DFT results

formula & space group & system & functional & min. optical phonon freq. at Γ (imag. as negative) [1/cm] \\
\hline
fct iron platinum & - & - & PBE & 156.2 \\
tetragonal hafnium dioxide & - & -2% uniaxial strain along [001] & PET-OMat-S (machine-learned potential) & 70.01 \\
W2MoHfSi5 & Cm & - & PET-MAD-S 1.6 (machine-learned potential) & 99.95 \\
6H-ZnS & P63mc & - & PBEsol+D3 & 47.10 \\
Mo4BCP2 & P-3m1 & - & PBE & 99.83 \\
Hg2STe & R3m & - & Stillinger-Weber (force field) & 45.12 \\
lithium indate & P4/nmm & - & LDA & 62.19 \\
Hf2Ta3CrC6 & Cm & - & MACE-MPA-0 (machine-learned potential) & 33.55 \\